DFT results

Formula & Space group & Case & Theory & Result & experiment \\
\hline
β-nickel hydride & - & (110) facet, film thickness 3.9 Å & r2SCAN & surface energy γ 1.90 J m⁻² & - \\
monoclinic GeSi₂N₄ & #6 & - & r2SCAN+rVV10 & calculated largest gap near EF 4.026 eV; calculated gap between the highest occupied and lowest unoccupied levels 4.026 eV & - \\
L10 PtNi & - & - & PBEsol & calculated energy band gap 0.00 eV & Pt0.5Ni0.5 (alloy, disordered fcc, Fm-3m): band gap 0 eV (a metal, no gap) \\
tetragonal TiVCo₄Sn₂ & #123 & - & PBEsol & volume 13.3 A^3/atom & - \\